Simulation summary

[HSE03] LiCoNbO4 (P4322, #95): highest spin magnetic moment among all atomic sites = 2.590 Bohr magnetons
[vdW-DF-cx] diamond (carbon), +2.4% (001) biaxial strain: wavenumber of the lowest-lying optical phonon at the Brillouin zone centre (negative if imaginary) = 1237 cm^-1
[PBEsol] thallium tetrachloroaluminate (I4/mcm, #140): atomic volume = 25.4 Å³/atom
[PET-MAD-S 1.6 (machine-learned potential)] FeNiB2 (Pmc21, #26), +1.5% (001) biaxial strain: strain energy = 5.032 meV atom⁻¹, mean biaxial stress (tension positive) = 6.771 GPa
[HSE06+D3(BJ)] B-beta cesium tin triiodide: calculated band gap = 0.99 eV
[LDA] cubic SrSnO3 (Pm-3m), at 16 GPa: calculated band gap = 2.33 eV [measured: SrSnO3 (perovskite, Pnma) at ambient pressure: optical gap 4.06 eV]
[HSE06@PBE] PdTe2, sheet, -2% biaxial strain in its plane: ionization potential = 5.51 eV
[SevenNet-0 (machine-learned potential)] MnFeCr4S8 (F-43m), -1% uniaxial strain along [110] (remark: not the ground state): atomic volume = 17.8 Å³/atom
[LDA] GaAl3PSb2As (Pm): atomic volume = 24.4 Å³/atom
[PBE] Sc3GaO6 (R3): calculated band gap = 4.22 eV
[HSE06] ordered MgS0.75Te0.25 (Cm, #8), under 4 GPa: calculated minimum vertical band gap = 3.034 eV
[PBEsol] Zr3Si3N8 (R3, #146): formation energy per atom = -1.25 eV per atom